Calculated properties

MACE-MPA-0 (machine-learned potential) gives Pb3ZrTi2O9 (Cmm2, #35) a minimum optical phonon frequency ω_min at the Γ point (imaginary modes negative) of 52.23 cm⁻¹. MACE-MPA-0 (machine-learned potential) gives Co11Pd3 (P3m1, #156) (remark: without LO-TO splitting) a highest Γ-point phonon frequency of 259 cm⁻¹. PBE+D2 predicts that orthorhombic SiS2 has a ⟨ε_∞⟩ of 4.269 and a long-wavelength index of refraction (isotropic average) of 2.066. DFT (PBEsol) predicts that CrNiP2 (P-3m1, #164) has a N(E) within ~0.2 eV of E_F of 0.527 states/eV per atom and a Fermi velocity averaged over the Fermi surface of 2.813 10⁵ m/s. DFT (PBEsol) gives YSc2GaN4 (Cm) a formation energy per atom of -1.5 eV/atom. DFT (PBEsol) gives Ti2N2S (Cmc2_1, #36) a conduction-band effective mass of 0.96 m₀. DFT (PBE) gives La2Ni15In11 (Cm, #8) a max. atomic spin moment m_s of 0.000 μ_B. DFT (r2SCAN) predicts that Ba2ScTaO6 (P4/mmm, #123) (biaxially strained by -3.6% in the (001) plane) has a minimum optical phonon frequency ω_min at the Γ point (imaginary modes negative) of 47.92 cm⁻¹, a ⟨ε_∞⟩ of 4.654 and a long-wavelength index of refraction (isotropic average) of 2.157. SevenNet-l3i5 (machine-learned potential) gives Cu2NI (P-4m2) (remark: doubtful: it relaxed to a cell whose proportions differ from the given one's by over 8%) a formation energy per atom of 0.4 eV/atom. DFT (PBE) predicts that ZnGeCl6 (R-3, #148) has a hole eff. mass (directional harmonic avg.) of 0.967 m₀, a polycrystalline shear modulus in the Voigt-Reuss-Hill approximation of 14.09 GPa, a polycrystalline Young's modulus (Hill) of 36.05 GPa, an elastic stiffness c11 of 39.27 GPa and an elastic stiffness c12 of 13.07 GPa. PET-OMat-S (machine-learned potential) predicts that anhydrite (CaSO4) (-2.4% (001) biaxial strain, out-of-plane dimension fixed) has a strain energy per atom of 7.924 meV atom⁻¹ and an average in-plane normal stress (+ tensile, − compressive) of -4.337 GPa. MACE-MPA-0 (machine-learned potential) predicts that Ba2OsAlO6 (Fm-3m) (remark: not the ground state) has a bulk elastic modulus of 155 GPa.